Simulation summary

amorphous In-Ga-Zn oxide (In:Ga:Zn = 5:1:6), Zn atom (bonded to 5 O at 1.97 to 2.34 Å), defect-free, quenched sample 1 | r²SCAN (remark: such values missed their lab check; a learned potential made the glass) | ⁶⁷Zn NMR quadrupolar coupling parameter C_Q: 16.1 MHz | η (EFG): 0.69
periodic (001) heterostructure of alternating B1-phase MgO and BeO layers, alternating 5 and 1 cation planes, zero stress, space group P21 | r²SCAN+rVV10 (remark: not checked against measurements; functionals give different space groups) | avg. bond distance for Mg: 2.088 Å | minimum Mg bond distance d_min: 1.988 Å | ECN of Mg: 5.9 | largest Mg displacement magnitude u_max from ideal positions: 0.13 Å | avg. bond distance for Be: 1.592 Å | minimum Be bond distance d_min: 1.557 Å
Al8Mo3 (space group C2/m), after r2SCAN structural relaxation, unit cell with b < a < c | PBEsol + Boltzmann transport with a constant mean free path (remark: not checked against measurements; its Fermi surface is small, so slight doping could change this greatly; it has a gap, or nearly one, in some functional, so may be no metal) | orbital contribution to the transverse MR ratio (3-axis avg., B·λ = 100 T·nm): 3.8 % | orbital contribution to the transverse MR ratio (3-axis avg., B·λ = 1000 T·nm): 170 % | longitudinal orbital MR ratio [ρ(B) − ρ(0)]/ρ(0) at Bℓ = 100 T nm, three-axis mean: 0.64 % | longitudinal orbital MR ratio [ρ(B) − ρ(0)]/ρ(0) at Bℓ = 1000 T nm, three-axis mean: 5.8 %
elementary step CH2NH* → CH2* + NH* on CoSi(100) with mixed Co/Si termination | r²SCAN+rVV10//rev-vdW-DF2 (remark: not checked against measurements; the slab's lower magnetic state isn't used) | reaction energy at infinite separation of the adsorbed species: 0.35 eV
(010) 180° domain wall in orthorhombic Pca21 Hf0.5Zr0.5O2, with the tetragonal pattern reversed and the polar layers shifted by half a cell, cations ordered in planes that alternate along c, at +1% biaxial strain across the polar axis | r²SCAN (remark: not checked against measurements) | domain wall energy: 280.3 mJ/m² | wall-migration barrier for the entire wall advancing one step, each O staying in its own cation tetrahedron: 545.1 mJ/m² | polarization step across the wall, oxygen staying in its cation tetrahedron: 95.7 μC/cm2
SiClOCH(CH2N(CH3)2)(CH3) adsorbed on Ni/Si-terminated NiSi(010) (axes b < a < c) | rev-vdW-DF2 (remark: some starts fell apart, so it may be short-lived) | intra-adsorbate Si–Cl bond length: 2.13 Å
gaseous ZrF4(SMe2), name: (dimethyl sulfide)tetrafluorozirconium | ωB97M-V//ωB97X-D3(BJ) | energy change of the cation on relaxation from the neutral geometry (cation consists of weakly bound fragments): -1.16 eV
Ga-Zn-O in the amorphous phase (Ga:Zn at. ratio 5:1), Ga atom (neighbours O at 1.82, 1.84 and 1.86 Å; nearest metal Ga at 2.77 Å; 1.89 Å from the defect) at an O vacancy (charge +1; the missing O was bonded to 2 Ga and 1 Zn; nearest metals Ga at 1.9 Å, Ga at 1.9 Å, Zn at 2.6 Å, Ga at 3.1 Å and Ga at 3.3 Å) | LAK on r²SCAN geometries (remark: a learned potential made the glass; this form is never the stable one in HSE06) | integrated s spin density within the atom's PAW sphere: 0.041 electrons | on-site p spin magnetisation within the PAW radius: 0.076 electrons | on-site d spin population (PAW sphere): 0.018 electrons
bare Mo(110), reaction MoO2Cl2 → MoO2Cl* + Cl* at a full inhibitor layer of 1-hexyne (bound by BuCCH → C6H9* + ½ H2; 5.9 per nm²), 1.54 nm² cell | r²SCAN+rVV10 (remark: not checked against measurements; the inhibitors move aside, over an unknown barrier) | reaction energy before product desorption, relative to the separated reactants: -0.23 eV
fifth transition state in the aqueous cleavage of the Si-N bond of Si(NH2)2F-NHSiH3 (a cluster model of silicon nitride) by H2SO4, 3 further explicit waters, etchant at 1 mol/L, its parts already together, associative path; at this point: H transfer | ωB97M-V/SMD//B3LYP-D4 | Si-N Wiberg bond order (bond to the leaving group): 0.68 | IAO charge on the central Si atom: 1.79 e | intrinsic atomic orbital (IAO) charge of the departing nitrogen: -1.19 e
alpha-quartz SiO2 (space group P3221), As on Si's site next to As on Si's site, charge +1, spin 1/2, about C1 symmetry, nucleus: Si with 4 O at 1.61 to 1.64 Å, 3.19 Å from the atom with the most spin | PBEsol on HSE06 geometries (remark: this charge is never the stable one; the isotropic part lacks core polarization) | isotropic hyperfine interaction with the ²⁹Si nucleus: -33.6 MHz | b(²⁹Si) (A∥ = a + 2b): -2.21 MHz
monoclinic Ga2O3, carbon atom occupying an oxygen lattice site (C(O)), three-coordinate oxygen site adjoining two Ga-centered tetrahedra, defect charge +4, carbon displaced on relaxation, akin to a vacancy-interstitial complex, scattering by free carriers excluded, 1 × 10^20 defects per cm³ | HSE06 (partly with r²SCAN force constants) + T-matrix and Boltzmann transport (remark: the same calculation in r2SCAN missed its lab check on dopants that give free carriers; the defect's scattering is probably a little low; the longest shear waves are probably too slow; rough, as an atom is too loosely held to be harmonic) | mean phonon relaxation rate due to defect scattering at 1 THz: 130 ns⁻¹